Al2O3, recoiling O atom, corundum structure, bonded to 4 Al, 190-atom cell at 0 K, kicked along [-0.23 1 -0.77 0.51], 55° from pointing at a bonded neighbour, on a line that passes 0.7 Å from the O atom 2.6 Å ahead, one trajectory after a recoil of 39.1 eV | RPBE on r2SCAN geometries (remark: not checked against measurements) | energy stored in the relaxed damage: 10.94 eV
carborundum (SiC) (P6₃mc), recoil event initiated on the carbon sublattice, 4H polytype, on one of the polytype's inequivalent sites, bonded to 4 Si, 192-atom cell at 0 K, kicked about 3° off [11-20], 36° from pointing at a bonded neighbour, on a line that passes 0.2 Å from the C atom 3.1 Å ahead, one trajectory after a recoil of 20.6 eV | RPBE on r2SCAN geometries (remark: not checked against measurements) | energy stored in the relaxed damage: 9.75 eV
trisilicon tetranitride (Si₃N₄), recoil event initiated on the nitrogen sublattice, single run in a 182-atom β-Si₃N₄ supercell at 0 K, 14.3 eV primary knock-on atom on a threefold axis with 3 Si nearest neighbours, launched roughly 3° off [1̄010], 50° from head-on with one of them, on a line missing the Si atom 1.1 Å ahead by 1.3 Å | HSE06 on r2SCAN geometries (remark: not checked against measurements) | energy stored in the relaxed damage: 6.08 eV